First-principles data

1. tetragonal (P42/nmc) HfO₂:La with La at a cation-site fraction of 6.25% and compensating V_O at an O-site fraction of 1.56%, in-plane lattice fixed to the polar phase's (111) plane at -1% biaxial strain, most stable orientation of this phase, one Hf₃₀La₂O₆₃ special quasirandom structure: r2SCAN+rVV10 (remark: the tetragonal cell is distorted, and is tetragonal only on average) mean q_B(La) 2.15 e, mean q_B(Hf) 2.73 e, mean q_B(O) -1.37 e